Tl2Mg2US6 [C2/m] by r2SCAN+rVV10 => mean Tl Bader volume 29.9 Å³, mean Mg Bader volume 5.8 Å³, mean U Bader volume 17.1 Å³, mean S Bader volume 29.7 Å³
ordered ZnSe0.2S0.8 [P3m1] by r2SCAN => mean Zn Bader volume 13.4 Å³, mean Se Bader volume 29.1 Å³, mean S Bader volume 26.5 Å³
NiGa2O4 (nickel gallate) [Imma] by r2SCAN+U => mean Ni Bader volume 8.3 Å³, mean Ga Bader volume 7.8 Å³, mean O Bader volume 11.7 Å³
CaY4Ag5 [P4/mmm] by r2SCAN => mean Ca Bader volume 15.4 Å³, mean Y Bader volume 17.2 Å³, mean Ag Bader volume 31.4 Å³